First-principles data

When cobalt-site gallium (GaCo) in a sheet of CoPtSe4 (1 in 6) is calculated with r2SCAN, the workfunction is 5.85 eV. We ran WC on a (010) slab of Hf6CN5 in Cmmm (20.4 Å film) and found that its workfunction is 2.13 eV. When a (110) slab of Sc3PdO in Cmcm (6.4 Å film) is calculated with PBEsol, the workfunction is 2.87 eV. We ran HSE06 on a (110) slab of L21 YAg2In (4.9 Å film) and found that its workfunction is 3.65 eV. When a (001) slab of RuAsTe in P2_1/c (5.9 Å film) is calculated with HLE16 (remark: doubtful), the workfunction is 5.87 eV. When a (001) slab of trirutile WV2O6 (17.2 Å film) is calculated with LDA+U (remark: doubtful: the cells may differ in a second way, such as a distortion that only some of them made, so their differences needn't come from the stated change), the workfunction is 4.21 eV. We ran HSE06 on a (010) slab of FeNi5 in Cmmm (10.4 Å film) (remark: doubtful: the run may have ended in a false, metastable or unconverged electronic or spin state) and found that its workfunction is 4.34 eV. We ran r2SCAN on a (001) slab of CrB-type strontium monogermanide (6.2 Å film) and found that its workfunction is 2.97 eV. When a (11-20) slab of Ag3Cu2Al3 in P3m1 (7.1 Å film) is calculated with MS-B86bl, the workfunction is 4.18 eV. We ran PBEsol on a (110) slab of Ti4NbRu5 in P4/mmm (4.3 Å film) and found that its workfunction is 4.46 eV. When a (110) slab of ScZrRuCo in P4mm (9.0 Å film) is calculated with HSE06 (remark: doubtful), the workfunction is 4.16 eV. We ran r2SCAN+rVV10 on the (100) surface of Fe2ZnAl in I-4m2 (3.6 Å film) and found that its workfunction is 4.02 eV. We ran HSE06 on a (010) slab of TiMo2NbC4 in C2/m (4.6 Å film) and found that its workfunction is 4.12 eV. When the (001) surface of BaAg4As2 in P42/mnm (6.4 Å film) is calculated with vdW-DF2, the workfunction is 3.83 eV. When a (100) slab of Sc5SiSe4 in I4/m (12.8 Å film) is calculated with r2SCAN, the workfunction is 3.00 eV. When a (111) slab of MoZn3 in Pm-3m (4.4 Å film) is calculated with MS1, the workfunction is 4.33 eV. We ran PBEsol on the (110) surface of ScAg2Zn in P4mm (9.4 Å film) and found that its workfunction is 3.98 eV. We ran MGGAC on a (110) film of Ti3V (about 11 Å thick) and found that its workfunction is 3.36 eV. When a (0001) surface slab of Mn3Co (about 8 Å thick, with Ru for the outermost Co) is calculated with PBEsol, the workfunction is 5.12 eV. When a (11-20) surface slab of YbZnSn (about 9 Å thick) is calculated with r2SCAN, the workfunction is 3.76 eV. When a (010) slab of La3Zn2Sn2 in Immm (9.0 Å film) is calculated with WC, the workfunction is 2.08 eV. When the (110) surface of IrRh2Pt in P4/mmm (5.7 Å film) is calculated with TM, the workfunction is 5.26 eV. When a (110) slab of RuCuAl3 in I4mm (6.6 Å film) is calculated with LDA, the workfunction is 4.61 eV. When a (110) surface slab of BaGa2Al4 (about 9 Å thick (on the ordered crystal's own axes), with Si for the outermost Ga) is calculated with MS-B86bl, the workfunction is 3.81 eV. We ran r2SCAN on selenium-site iodine (ISe) (3-fold site) in a sheet of Bi2Sb2Se3Te3 (1 in 6) and found that its workfunction is 4.38 eV. We ran optB88-vdW on a (110) slab of Ni4CuAl5 in P4/mmm (8.2 Å film) and found that its workfunction is 4.65 eV. We ran HSE06 on a (11-20) slab of BaSrCuGe in R3m (10.8 Å film) and found that its workfunction is 2.69 eV. We ran HSE06 on a (100) film of Zr2Co2Sn (about 11 Å thick (on the ordered crystal's own axes), with Mn for the outermost Co) (remark: doubtful) and found that its workfunction is 3.93 eV. We ran HSE06 on a (010) slab of Ni7In3 in C2/m (5.7 Å film) and found that its workfunction is 4.31 eV. When a neutral sulfur vacancy (VS) (site 1 of 3) in a sheet of MnNb2S6 (27-atom cell) is calculated with sX-LDA (remark: not the ground state; doubtful: this k-mesh is coarse for a metal), the workfunction is 5.72 eV. We ran LDA on the (10-11) surface of Co4Pd in P-3m1 (8.8 Å film) and found that its workfunction is 4.74 eV. We ran PBEsol on a (10-10) surface slab of Y3RhGa3Sn2 (about 12 Å thick (on the ordered crystal's own axes), with Pb for the outermost Sn) and found that its workfunction is 3.46 eV.